Calculated properties

ordered Cd₀.₅Zn₀.₅O (No. 115) | PET-OMAD-S (machine-learned potential) | lowest zone-center optical phonon frequency (negative if imaginary): 94.19 cm^-1
BaAl2HfO6 (P4/mmm) | GGA-PBE | electron band mass: 0.54 m_e
Sr₂TiRuO₆ (No. 123), -1.5% (001) biaxial strain | PET-OMat-S (machine-learned potential) | strain energy per atom: 5.508 meV/atom | half-trace of the in-plane stress tensor (compression negative): -4.868 GPa
KLaZr₂O₆ (No. 121), 4.5 GPa | DFT-LDA | cell length a: 5.603 Å | unit-cell edge length c: 8.281 Å | ρ_calc: 5.831 g/cc | ⟨dNN⟩: 2.155 Å
Au3Sn (Fm-3m), on the lattice of Au3Pb | r²SCAN | N(E) within ~0.2 eV of EF: 0.195 states/eV per atom | average band velocity magnitude at EF: 12.02 10⁵ m/s
TiSSe (No. 164), in the HfSSe lattice | r2SCAN+D3(BJ) | ⟨dNN⟩: 2.538 Å | average Ti-site bond length (6 nearest neighbors): 2.538 Å
BaSnTi₂O₆ (No. 99) | PBEsol+U | directionally averaged hole effective mass (harmonic mean): 0.702 m_e
WCoSi₂ (No. 123) | GGA-PBE | enthalpy of formation: -0.1 eV per atom